Calculations on Hf1 O4 Sn1 (P21/m) ((010) plane strained biaxially by +1%, remaining dimensions unchanged) with vdW-DF-cx yield a calculated smallest valence-to-conduction band gap at the same k-point of 2.553 eV. Calculations on La1 Mn4 O7 Sr1 (P21) with PBE+U yield an a of 6.407 Å, a b of 9.338 Å, a lattice parameter c of 6.541 Å and an interaxial angle β in the conventional cell of 90.50 degrees. With DFT (r2SCAN), we obtain for Cr6 O16 Sr4 Te1 (C2) a magnetic moment of 0.0 μ_B/atom. Calculations on α-ditungsten carbide (P-3m1) (biaxial ε∥ = +1.6%, (0001) plane) with MACE-MPA-0 (machine-learned potential) (remark: without LO-TO splitting) yield a highest-frequency Γ mode without LO–TO splitting of 473 cm^-1. Calculations on Cd2 Cu1 O8 Zn5 (P3m1) with DFT (PBEsol) yield a heat of formation of -1.2 eV per atom. With PET-MAD-S 1.6 (machine-learned potential), we obtain for B27-titanium monoboride (biaxial ε∥ = +2%, (001) plane) an E_strained − E_unstrained of 10.72 meV/atom and an average of the two in-plane principal stresses (tension taken as positive) of 7.859 GPa. Calculations on Hg2TeS (Cm) (on the lattice of Cd2TeS) with B3LYP yield a calculated smallest valence-to-conduction band gap at the same k-point of 0.581 eV. With PET-OMat-S (machine-learned potential), we obtain for Ag3 Ni1 (Pm-3m) an average volume per atom of 16 Å^3/atom.